Simulation summary

We ran r2SCAN+rVV10 on a gain peak (mostly the umbrella of CH3 bonded to three Mo) in the infrared difference spectrum (after less before, reacting groups only, field normal to the surface, 20 cm-1 line width) of the step InMe3 → InMe2* + Me* on bare (110)-oriented Mo (in-plane cell area of 1.1 nm²) (remark: not checked against measurements; the product may have lower forms) and found that its infrared intensity gained (per cell, as that of one line of the same height) is 9.6 km/mol. We ran harmonic transition-state theory on optB88-vdW//rev-vdW-DF2 on the reaction Ru(C2H5)Cp(CO)2* + H* → Ru(C2H5)(CO)2* + CpH* on Ru(10-15) precovered with 11.8 H per nm² (in-plane cell area 1.69 nm²) (remark: the same calculation in rev-vdW-DF2 missed its lab check on clean surfaces' barriers; only an estimate, as no saddle converged; may be too fast, as any rise to the separated fragments isn't counted) and found that its log10 of the forward rate constant in s⁻¹ (200 °C, per site at unit coverages) is -12.0, its log10 of the forward rate constant in s⁻¹ (300 °C, per site at unit coverages) is -7.4 and its log10 of the forward rate constant in s⁻¹ (400 °C, per site at unit coverages) is -4.1. We ran LDA on monoclinic (P21/c) Hf0.5Zr0.5O2 with Mg on 6.25% of the cation sites and W on 6.25% of the cation sites (stress-free, one quasi-random Hf14Zr14Mg2W2O64 cell) (remark: not checked against measurements) and found that its mean optical permittivity is 5.24. We ran rev-vdW-DF2 on an ordered monolayer of the alcohol C8H18O (R-OH → RO* + ½ H2, R = octyl) on bare (110)-oriented RuAl surface (3.19 molecules/nm², 2 per cell) (remark: not checked against measurements; r2SCAN+rVV10's magnetism here may be an artefact) and found that its reaction energy per molecule (from the uncoated surface and the gas, negative if favourable) is -1.63 eV, its reaction energy per area (from the uncoated surface and the gas, negative if favourable) is -5.2 eV/nm² and its work function of the uncoated surface is 4.96 eV. When Be on C's site in C (Fd-3m) (charge 0, spin 1, about Cs symmetry, nucleus: C with 4 C at 1.50 to 1.55 Å, 1.5 Å from the atom with the most spin, mean of 2 alike, the lower in isotropic coupling's size of 2 such) is calculated with PBEsol on HSE06 geometries, the isotropic ¹³C hyperfine coupling a is -2.35 MHz, the axial ¹³C hyperfine coupling b (A∥ = a + 2b) is 1.45 MHz and the net spin on the atom (in its Voronoi cell) is 0.019 electrons. We ran r2SCAN on r2SCAN+rVV10 geometries on a Zr atom (in C11H24N3Zr; bonded to 3 N and 5 C, and to O of the surface) of reacted ZrCp(NMe2)3 (turned into C11H24N3Zr (with H from the slab, on O)) on Si0.5Ge0.5(100), with OH on each dimer's Si and H on its Ge, on alternate sides of the row (coverage 0.82 per nm²) (remark: one random arrangement of the alloy; other products may be lower; less sure, as electrons probably drifted into a level that the hole pulls down) and found that its Bader charge of Zr (with the core hole, counting its charge) is 2.26 e and its adsorbate's gain of Bader electrons with the core hole (which overstates the charge transfer) is 0.23. When a free-standing 0.21 nm thick (01-12) film of Pt2Al3 (P-3m1) (3-atomic-layer-thick film) is calculated with PBEsol on rescaled r2SCAN geometries (remark: this method missed its lab check on elements' work functions; may not be converged in k-points), the work function is 4.77 eV. We ran r2SCAN+rVV10 on one Xe atom in amorphous SiBCN network in which 8% of the atoms are hydrogen (simulation cell Si28B24N54C8H10) (energetically preferred site in one glass model, centered 3 Å from the nearest atom of the unperturbed network, closest approach Xe–H at 3.03 Å) (remark: not checked against measurements; the glass is a bond-switching model) and found that its solution energy (from the free gas, negative if bound) is -0.23 eV and its zero-point correction to the solution energy is 0.01 eV. We ran HSE06 ΔSCF on r2SCAN+rVV10 geometries on an S atom (bonded to H and C, and to Zr of the surface; donating an H bond to O) of intact adsorbed MeSH on hydroxylated (-111) face of monoclinic-phase ZrO2 bearing 4.5 bridging OH groups per square nanometer (coverage 0.75 × 10¹⁴ cm⁻²) (remark: its lab check passed, but had no case like this; at best metastable, as a reacted form is lower) and found that its core-level S 2p3/2 binding energy (from the vacuum level of the adsorbate-free surface, calibrated to one measured line) is 168.60 eV. When an O atom (bonded to 3 Ga; 2.88 Å from the defect) at an O vacancy holding two H (charge +2; as one H on metal and a hydroxyl; the missing O was bonded to 2 Ga and 1 Zn; nearest metals Ga at 1.8 Å, Ga at 2.1 Å, Zn at 2.5 Å, Ga at 2.9 Å and Ga at 3.1 Å) in amorphous Ga-Zn-O with Ga:Zn = 5:1 is calculated with HSE06 on r2SCAN geometries (remark: such values missed their lab check; a learned potential made the glass), the quadrupole coupling C_Q of ¹⁷O is 6.00 MHz. We ran LAK with a full core hole on r2SCAN geometries on an O atom (of a hydroxyl; neighbours Ga at 1.88 Å (which has 4 O), Zn at 2.09 Å (4 O), Zn at 2.39 Å (4 O); H at 0.974 Å; 0.97 Å from the defect) at interstitial H (charge +1; as a hydroxyl; nearest metals Zn at 2.6 Å, Ga at 2.6 Å, Zn at 2.7 Å, In at 2.8 Å and In at 3.2 Å) in amorphous InGaZnO4 quenched at 3 K/ps (1 eV broadening, energies calibrated against the measured ZnO peak) (remark: such values missed their lab check; a learned potential made the glass; includes a lasting rearrangement of the glass) and found that its onset of the O K-edge absorption (where the cross-section reaches 0.25 Mb) is 533.85 eV, its centroid of the O K-edge absorption (over 528 to 548 eV) is 539.41 eV, its peak energy of the O K-edge absorption (1st of 2 peaks) is 536.1 eV and its peak energy of the O K-edge absorption (2nd of 2 peaks) is 540.7 eV. We ran transition-state theory on ωB97M-V//r2SCAN+rVV10 on the etch step (*O)3SiF + HF(g) → (*O)2SiF2 + *OH (HF breaking the Si-O back bond) on OH-covered amorphous SiO2 (4.1 nm⁻²) (starting geometry around one Si atom: Si-F bond of 1.59 Å, Si-O bonds of 1.60, 1.63 and 1.63 Å, in a cell of 1.45 nm²) (remark: r2SCAN+rVV10 missed its lab check on barriers; one patch of a glass that a learned potential made; one site of one small amorphous model; the reference surface relaxed to a lower form; the surface is metastable, as it has a lower form) and found that its log10 of the rate constant of crossing the barrier in s⁻¹ (from the adsorbed state, 25 °C) is -8.6, its log10 of the rate constant of crossing the barrier in s⁻¹ (from the adsorbed state, 250 °C) is 0.4 and its log10 of the rate constant of crossing the barrier in s⁻¹ (from the adsorbed state, 600 °C) is 5.3. We ran DLPNO-CCSD(T)/CBS//B3LYP-D4 plus ωB97M-V/SMD solvation on the aqueous reaction H2O + Hf(NH2)3(NHHf(NH2)3) → Hf(NH2)4 + Hf(OH)(NH2)3 (undissociated molecules at 1 mol/L in pure water, no explicit solvent) (remark: checked against only a few measurements) and found that its Gibbs energy of reaction at 25 °C is -56.2 kJ/mol. We ran GGA-PBEsol on randomly placed Ni atoms on Co sites in CoSi2 (cobalt disilicide) (Fm-3m) (concentration 17% on the cobalt sublattice, 5.8 per 100 sites overall) and found that its shortest distance from Ni to the nearest Ni is 3.74 Å, its shortest distance from Ni to the nearest Co is 3.73 Å, its shortest distance from Ni to the nearest Si is 2.30 Å, its shortest distance from Co to the nearest Co is 3.74 Å, its shortest distance from Co to the nearest Si is 2.26 Å and its shortest distance from Si to the nearest Si is 2.62 Å. When Ca on Al's site next to Cl on O's site in α-Al2O3 (R-3c) (in its lowest form at each charge) is calculated with r²SCAN (remark: the supercell may bias an open shell's anisotropy; not checked against measurements), the lowest principal value of the elastic dipole (positive if it expands the crystal) (charge +2, Fermi level at the valence band top) is 28.3 eV, the middle principal value of the elastic dipole (positive if it expands the crystal) (charge +2, Fermi level at the valence band top) is 36.5 eV and the highest principal value of the elastic dipole (positive if it expands the crystal) (charge +2, Fermi level at the valence band top) is 50.6 eV. We ran HSE06 on r2SCAN+rVV10 geometries on wurtzite AlN with Si on an Al site and C on an N site, paired, at the 180° domain wall on (11-20) (armchair-type inversion boundary, defect complex of charge 0 at fractional coordinates (0.333, 0.667, 0) and (0.333, 0.667, -0.5) of the nonpolar parent phase, one per 107 Å² of wall) (remark: not checked against measurements) and found that its binding energy to the wall (positive if they attract) is 0.041 eV and its size of its energy difference between the two domains is 0.742 eV. When the complex formed by a vanadium-on-Si substitution and a C monovacancy in 4H-carborundum (P6_3mc) (C on h and Si on k, m = 1 μB at charge +2, m = 2 μB at charge +1, q = +1 in a metastable configuration) is calculated with r²SCAN (remark: this method missed its lab check), the transition level above valence band (+2/+1) is 0.16 eV and the transition level below conduction band (+2/+1) is 2.45 eV. We ran LAK on r2SCAN geometries on an O atom (bonded to 2 In and 2 Ga; 3.30 Å from the defect) at interstitial H (charge +1; as a hydroxyl; nearest metals Ga at 2.3 Å, Ga at 2.5 Å, In at 2.7 Å, In at 2.8 Å and Ga at 3.3 Å) in amorphous In-Ga-O with In:Ga = 1:1 (remark: such values missed their lab check; a learned potential made the glass; includes a lasting rearrangement of the glass) and found that its quadrupole coupling C_Q of ¹⁷O is 2.68 MHz. When the reaction Zr(C2H5)CpCl2* + H* → ZrCpCl2* + C2H6* on Al-terminated D023-ZrAl3(110) is calculated with RPBE//rev-vdW-DF2 (remark: a bond is so stretched that an adsorbate may be little more than its pieces; the barrier may be far too high, as the path may not begin at the reactant's lowest pose; the path may not begin at the reactant's pose), the activation barrier from the separately adsorbed reactants is 0.63 eV. When the complex formed by a Be-on-In substitution and an In monovacancy (Be_In–V_In) in zinc-blende indium monophosphide (lowest-energy state along the hop path) is calculated with HSE (remark: the pair may not be bound; the same calculation in r2SCAN missed its lab check), the relaxation volume (charge -4, Fermi level at the valence band top) is -38.5 Å³ and the relaxation volume (charge -4, Fermi level at the conduction band bottom) is -95.3 Å³. We ran PBEsol on HSE06 geometries on the complex formed by a Ge-on-Ga substitution and a N monovacancy (Ge_Ga–V_N) in hexagonal gallium mononitride (charge state +1, total spin 1/2, approximate point group C3v) and found that its net spin on all the Ga atoms is 0.32 electrons, its net spin on all the Ge atoms is 0.28 electrons and its net spin on all the N atoms is 0.40 electrons. We ran r2SCAN molecular dynamics on a recoiling B atom in BN (boron nitride) (F-43m) (E_PKA = 39.1 eV, single run, coordination 4 N, 184-atom box, 0 K, recoil angle ≈3° to [111] and 3° to a PKA-to-neighbor bond vector, impact parameter b = 0.1 Å for N 1.6 Å ahead) and found that its kinetic energy of the struck atom (at 2.13 fs) is 29.16 eV, its kinetic energy of the struck atom (at 3 fs) is 14.91 eV, its kinetic energy of the struck atom (at 4.51 fs) is 0.35 eV, its kinetic energy of the struck atom (at 6.9 fs) is 2.45 eV, its kinetic energy of the struck atom (at 10.52 fs) is 4.08 eV and its kinetic energy of the struck atom (at 15.48 fs) is 4.23 eV. We ran HSE on a Si vacancy near the interface of nitrided SiO2 on the polar faces of 4H-SiC (0.6 Å into the 4H-SiC from interface 1, the Si face, (0001), of 4H-SiC against nitrided SiO2, at a site bonded to 3 C + 1 N) (remark: one site in one model; the defect moves or rebonds away from this site; a broken-symmetry spin state; this method missed its lab check) and found that its effective correlation energy U (charge 0) is 0.45 eV and its effective correlation energy U (charge -1) is -0.23 eV. We ran r2SCAN+rVV10 on a Si dangling bond with three O back-bonds near the nitrided SiO2/Si0.75Ge0.25(110) interface, with the Si0.75Ge0.25 strained to Si (6.1 Å into the amorphous SiO2 from interface 1, total charge 0, reaction: Si• + HF → Si-F + H) (remark: one path at one site in one model; the released atom ends up bonded, not free; the reactants have a lower arrangement; not checked against measurements) and found that its energy of the initial state relative to the neutral dangling bond alone and HF in the gas is -0.43 eV. We ran LAK with a full core hole on r2SCAN geometries on an O atom (neighbours Ga at 1.85 Å (which has 4 O), Zn at 1.92 Å (4 O), Zn at 2.02 Å (4 O)) in amorphous Ga-Zn-O with Ga:Zn = 1:1 (pristine, quenched model 5, 1 eV broadening, energies calibrated against the measured ZnO peak) (remark: such values missed their lab check; a learned potential made the glass) and found that its onset of the O K-edge absorption (where the cross-section reaches 0.25 Mb) is 532.21 eV, its centroid of the O K-edge absorption (over 528 to 548 eV) is 538.61 eV, its peak energy of the O K-edge absorption (1st of 4 peaks) is 534.6 eV, its peak energy of the O K-edge absorption (2nd of 4 peaks) is 537.7 eV, its peak energy of the O K-edge absorption (3rd of 4 peaks) is 543.2 eV and its peak energy of the O K-edge absorption (4th of 4 peaks) is 545.3 eV. When the reaction Hf-O + HBr → Hf-Br + H-O of one molecule with one Hf-O bond in glassy HfAl2O5 (for a single typical 2.07 Å bond, target Hf 7-fold coordinated by O, leaving O attached to 1 Al and 2 Hf at 109° and 114° to the bond) is calculated with PBE0-D3(BJ) on r2SCAN+rVV10 geometries (remark: a learned potential made the glass), the calculated gap of the cell at Γ (before the molecule comes) is 6.57 eV. We ran r2SCAN+rVV10 on InMe3 adsorbed on bare anatase TiO2(001) (not dissociated, surface concentration 0.78E14 cm-2) (remark: partly dissociated, with a bond stretched by over 18%; the real surface's reconstruction is left out; the surface is metastable, as it has a lower form; at best metastable, as a reacted form is lower in r2SCAN+rVV10; a bond of the surface opens) and found that its deformation energy of the surface is 1.30 eV, its deformation energy of the adsorbate is 1.96 eV, its interaction energy of the deformed adsorbate and surface is -5.16 eV and its nonlocal dispersion term of the adsorption energy is -0.29 eV. We ran r²SCAN on the arsenic vacancy (V_As) close to the interface of indium-terminated InAs(001) with Al2O3 (distance into InAs from interface 1 of 5.1 Å, interface 1 being the upper (001) face of InAs with cation termination, against Al2O3, neighbours 4 In) (remark: one site in one model; shallow levels aren't counted) and found that its stable charge across the gap of InAs is 1 e. We ran LAK ΔSCF on r2SCAN geometries on a Ta atom (bonded to 1 O at 2.04 Å and 5 N at 2.07 to 2.31 Å; bonded to the added O; 2.1 Å into the electrode from the electrode's outer plane) at interstitial O (3.3 Å into the electrode from the electrode's outer plane) in a stack of amorphous SiO2 between TaN(001) electrodes with 4.0 more O per nm² (remark: atoms' shifts narrowly missed their lab check; one small model of the interface; includes a wider rearrangement of the stack) and found that its difference of the Ta 4f binding energy from that of gaseous TaF5 (the solid's counted from the Fermi level, and the gas's from the vacuum level) is -11.64 eV and its core-level Ta 4f binding-energy shift (relative to the mean line inside the electrode without the defect) is 0.09 eV. When a bilayer of WSiGeN4 (N-Si-N-W-N-Ge-N from the bottom) in AbBcBbA BcCaCcB stacking (stacking listed bottom to top, anions in uppercase) is calculated with HSE06 on r2SCAN+rVV10 geometries (remark: not checked against measurements), the calculated band gap is 1.8 eV. When a surface O atom (bonded to H and Zn, and to Ga of the adsorbate; 0.5 Å above the adsorbate-free surface's top heavy atom) beside the adsorbed product of the step O-GaMe2* + H2O → O-GaMe(OH)* + CH4 (earlier: GaMe3 binds at O-H and loses Me as CH4) on hydroxylated wurtzite ZnO(0001), with 5.6 bridging OH per nm² (coverage 0.92 per nm²) is calculated with r2SCAN+rVV10 (remark: the slab has an unscreened polarization field; the product may have lower forms), the bond length O-H is 0.96 Å, the bond length O-Zn is 2.01 Å and the bond length O-Ga (to the adsorbate) is 1.95 Å. We ran harmonic transition-state theory on rev-vdW-DF2 on the reaction Rh(CH2CHCH2)(CO)2* → Rh(CO)2* + CH2CHCH2* on Si-terminated MnP-type RhSi(011) (axes b < a < c) precovered with 7.6 CH3 per nm² (1.58 nm² cell) (remark: this method missed its lab check on clean surfaces' barriers; the saddle has no imaginary mode on a rigid slab; the layer rearranges into a higher form than its reference, and a lower one may exist; the search may have missed a lower arrangement of the layer; may be too fast, as any rise to the separated fragments isn't counted) and found that its log10 of the reaction probability per collision from the gas (300 °C, if the layer doesn't block it) is -3.8.